r2SCAN meta-GGA run on barium oxide (Ba5O4) [#87] finished: density of states within about 0.2 eV of the Fermi level = 0.330 states/eV per atom